{"compound": "Ni2PdPtSi4", "space_group": "Pm, monoclinic", "method": "PBEsol", "formation enthalpy [eV atom⁻¹]": -0.6}
{"compound": "Au3La", "space_group": "P6_3/mmc, hexagonal", "method": "vdW-DF-cx", "remark": "doubtful: it includes the strain energy of another functional's geometry", "formation enthalpy [eV atom⁻¹]": -0.6}
{"compound": "CoCr3S4Br4", "space_group": "Amm2, orthorhombic", "method": "rev-vdW-DF2", "formation enthalpy [eV atom⁻¹]": -0.8}
{"compound": "SnGe2S5O", "space_group": "P1", "method": "r2SCAN", "formation enthalpy [eV atom⁻¹]": -0.5}
{"compound": "CsBC7", "space_group": "Amm2", "method": "PET-MAD-S 1.6 (machine-learned potential)", "formation enthalpy [eV atom⁻¹]": -0.2}
{"compound": "MgP2SnS6", "space_group": "C2, monoclinic", "method": "rev-vdW-DF2", "formation enthalpy [eV atom⁻¹]": -0.6}
{"compound": "Al2NP", "space_group": "R3m, rhombohedral", "method": "LDA", "remark": "doubtful: it includes the strain energy of another functional's geometry", "formation enthalpy [eV atom⁻¹]": -0.8}
{"compound": "ordered Ta0.5Nb0.5C", "space_group": "C2/m, monoclinic", "method": "PET-OMat-S (machine-learned potential)", "formation enthalpy [eV atom⁻¹]": -0.6}
{"compound": "W3GeSi5", "space_group": "Cm", "method": "rSCAN", "remark": "doubtful: it includes the strain energy of another functional's geometry", "formation enthalpy [eV atom⁻¹]": -0.2}
{"compound": "TiCl4", "space_group": "P2/c, monoclinic", "method": "vdW-DF-cx", "remark": "doubtful: it includes the strain energy of another functional's geometry", "formation enthalpy [eV atom⁻¹]": -1.8}
{"compound": "MgGeP2", "space_group": "I-42d, tetragonal", "method": "PET-MAD-S 1.6 (machine-learned potential)", "formation enthalpy [eV atom⁻¹]": -0.4}
{"compound": "FeCu4Al5", "space_group": "C2/m", "method": "PBEsol", "formation enthalpy [eV atom⁻¹]": -0.2}